First-principles data

TaNb10(100) surface in No. 12, 16.2 Å thin film
functional: DFT-r2SCAN
DOS within ~0.2 eV of E_F: 1.300 states/eV per atom

FePdNi4(100) surface in No. 12, 11.3 Å thin film
functional: DFT-PBEsol
mean nearest-neighbour distance: 2.432 angstrom
film thickness (nucleus to nucleus): 9.868 angstrom
shortest nearest-neighbor distance: 2.360 angstrom

Pt4S2Se5Te in P3m1
functional: DFT-r2SCAN
DOS within ~0.4 eV of E_F: 0.248 states/eV per atom

La3Pt2NiZnSn2(010) surface in No. 38, 12.9 Å thin film
functional: DFT-HSE06
remark: doubtful: it includes the strain energy of another functional's geometry
surface energy σ: 1.0 J/m^2

LaAuBi in No. 194, neutral Bi vacancy (V_Bi), 36 atoms per supercell
functional: DFT-HSE06
theoretical HOMO-LUMO energy gap ΔE_HL: 0.000 eV

La6CO5(010) surface in No. 12, 10.9 Å thin film
functional: DFT-r2SCAN
E_vac − E_F: 2.7 eV

NaCl-type HgS
functional: DFT-PBEsol
DOS within ~0.4 eV of E_F: 0.403 states/eV per atom

K2NaCdF6 in No. 87, Hg dopant on a Cd site (Hg_Cd), 1-in-4 replacement
functional: DFT-r2SCAN
DOS within ~0.4 eV of E_F: 0.528 states/eV per atom

PbZnSeTe in No. 10
functional: DFT-PBEsol
volume per atom: 25 A^3/atom

WRu2Zn in No. 225, neutral W vacancy (V_W), 32-atom simulation cell, with respect to the elemental phases
functional: MACE-MPA-0 (machine-learned potential)
defect formation enthalpy ΔH_f: 2.3 eV

LaFeAl4 in No. 51
functional: DFT-PBEsol
DOS within ~0.4 eV of E_F: 0.609 states/eV per atom
arithmetic mean of the Voigt and Reuss shear moduli: 59.70 GPa
E_Hill: 146.4 GPa
ν_H: 0.226
longitudinal wave velocity of the polycrystalline aggregate: 5.998 km/s
polycrystalline transverse sound velocity: 3.567 km/s

Rb2SnAs2 in No. 72, Ga dopant on a Sn site (Ga_Sn), 25% Ga substitution
functional: DFT-HSE06
remark: doubtful: the cells may be in different spin or electronic states, so their differences needn't come from the stated change
theoretical width of the largest electronic gap close to E_F: 1.431 eV
theoretical HOMO-LUMO energy gap ΔE_HL: 0.000 eV

SrPtPdO6(11-20) surface in No. 149, 10.4 Å thin film
functional: DFT-r2SCAN
E_vac − E_F: 6.5 eV

Sb2SeTe2 in No. 10, free-standing 2D crystal, 1 ML
functional: HSE06+D3
electron affinity: 4.4 eV

VNbO4 in No. 35
functional: HISS
maximum site-projected spin moment: 1.604 μB

V3Cr4 in No. 160, Ti dopant on a vanadium site (Ti_V) (site 1 of 3), 1-in-12 replacement
functional: DFT-HSE06
DOS within ~0.4 eV of E_F: 0.595 states/eV per atom

Ag5BiTe6(010) surface in No. 12, 18.6 Å thin film
functional: DFT-HSE06
remark: doubtful: it includes the strain energy of another functional's geometry
surface energy σ: 0.3 J/m^2

ordered Cs0.4Li0.6Br(010) surface in No. 12, 6.5 Å thin film
functional: DFT-r2SCAN
ionization energy: 5.9 eV

YTa2N4 in No. 63, As dopant on a N site (As_N) (next to 3 Ta and 2 Y), 1-in-24 replacement
functional: MACE-MPA-0 (machine-learned potential)
energy of substitution: 4.7 eV

HfTi3Al2C2 in No. 156, neutral Ti vacancy (V_Ti) (site 1 of 3), 32-atom simulation cell, with respect to the elemental phases
functional: DFT-PBEsol
defect formation enthalpy ΔH_f: 6.1 eV

LaCoAl(100) surface in No. 14, 9.4 Å thin film
functional: DFT-HSE06
E_vac − E_F: 2.6 eV

HfRhAs in P-62m, (10-10) surface, 5.7 Å film
functional: r²SCAN+D3(BJ)-ATM
E_vac − E_F: 3.8 eV

MnAlSi(001) surface in No. 129, 5.7 Å thin film
functional: DFT-HSE06
remark: doubtful
magnetic moment: 1.3 μ_B/atom

Ba4SrB3N6 in No. 229, neutral N vacancy (V_N), 28-atom simulation cell, with respect to the elemental phases
functional: DFT-PBEsol
defect formation enthalpy ΔH_f: 3.8 eV